PBEsol predicts that a sheet of VTe2 has a vacuum work function of 5.06 eV.
PBE gives a two-dimensional structure of Zr2HfSnTe8 (-0.8% biaxial strain in its plane) a vacuum work function of 5.13 eV.